First-principles data

amorphous Ga-Zn oxide (Ga:Zn = 1:1), O atom (neighbours Ga at 1.91 Å (which has 4 O), Ga at 1.92 Å (4 O), Zn at 1.98 Å (4 O), Zn at 2.25 Å (4 O)), defect-free, quenched sample 2, 1 eV broadening, energy scale calibrated to ZnO's measured peak; r2SCAN with half a core hole (remark: such values missed their lab check; a learned potential made the glass); onset of the O K-edge absorption (where the cross-section reaches 0.25 Mb) 533.09 eV; centroid of the O K-edge absorption (over 528 to 548 eV) 539.02 eV; peak energy of the O K-edge absorption (1st of 3 peaks) 536.6 eV; peak energy of the O K-edge absorption (2nd of 3 peaks) 542.1 eV; peak energy of the O K-edge absorption (3rd of 3 peaks) 546.9 eV
excess chlorine atom in a-TiN, zero-point energy omitted, average of the model structures; r2SCAN (remark: not checked against measurements; one hop may have a higher saddle; an unconverged hop may be higher; the chain of hops may not join up in DFT; for H in metallic glasses such barriers are mostly above the measured ones; a learned potential made the glass); activation energy of permeation (per atom, from Cl2 gas) 2.19 eV